Calculated properties

## α-cristobalite SiO2(101) with 4.9 single silanols per nm², C atom (bonded to 3 H and Al; one of 2 alike) of intact adsorbed AlMe2(OiPr), coverage 0.61 per nm²
PBEsol ΔSCF on r²SCAN+rVV10 geometries results
remark: its lab check passed, but had no case like this
C 1s core ionization energy (relative to the vacuum level of the surface with no adsorbate, calibrated using one experimental peak): 288.64 eV

## surface-hydroxylated m-HfO$_2$(-111) (2.3 OH_t and 2.3 OH_br per nm²), C atom (in C2H6HfO2; bonded to 3 H and O; C-O 1.43 Å) of the adsorbed product of the step O-H* + O-Hf(OMe)3* → (O)2Hf(OMe)2* + MeOH (earlier: Hf(OMe)4 monomer binds at O-H and loses OMe as MeOH), coverage 0.76 per nm²
PBEsol ΔSCF on r²SCAN+rVV10 geometries results
remark: its lab check passed, but had no case like this; the product may have lower forms
C 1s core ionization energy (relative to the vacuum level of the surface with no adsorbate, calibrated using one experimental peak): 290.80 eV

## Ru(0001) surface with a 1/4 ML p(2×2) oxygen adlayer in hcp hollow sites, C atom (bonded to 3 H and C) of intact adsorbed EtOH, coverage 0.99 per nm²
RPBE ΔSCF on r²SCAN+rVV10 geometries results
remark: the hole is probably overscreened in this small cell
C 1s core-level binding energy (CLBE, Fermi-level reference, aligned to one measured peak): 285.15 eV

## clean (100) surface of silicon with p(2×2) ordering of buckled dimers, C atom (in C6H7; bonded to H and 2 C; one of 4 alike) of reacted Pt(MeCp)Me3 (split into C8H13Pt (on Si) and CH3 (on Si)), coverage 0.85 per nm²
r²SCAN ΔSCF on r²SCAN+rVV10 geometries results
remark: its lab check passed, but had no case like this; other products may be lower; less sure, as electrons probably drifted into a level that the hole pulls down
C 1s core ionization energy (relative to the vacuum level of the surface with no adsorbate, calibrated using one experimental peak): 289.36 eV

## clean (0001) face of Al$_2$O$_3$ in the alpha phase, C atom (in C3H9Si; bonded to 3 H and Si; C-Si 1.90 Å) of the adsorbed product of the step SiMe3Cl → SiMe3* + Cl*, coverage 0.73 per nm²
HSE06 ΔSCF on r²SCAN+rVV10 geometries results
remark: its lab check passed, but had no case like this; the product may have lower forms
C 1s core ionization energy (relative to the vacuum level of the surface with no adsorbate, calibrated using one experimental peak): 289.53 eV

## Mo(110) slab with a p(2×1) array of O adatoms in threefold-coordinated hollows (½ monolayer), C atom (in C3H7Cl2Si; bonded to 2 H, C and Si) of reacted Si(nPr)Cl3 (split into C3H7Cl2Si (on O) and Cl (on Mo)), coverage 0.89 per nm²
PBEsol ΔSCF on r²SCAN+rVV10 geometries results
remark: its lab check passed, but had no case like this; other products may be lower
C 1s core-level binding energy (CLBE, Fermi-level reference, aligned to one measured peak): 284.53 eV